Computed values

1. Nb2CrMn3Ru6 intermetallic in C2/m, no. 12: PET-OMat-S (machine-learned potential) formation energy per atom -0.1 eV/atom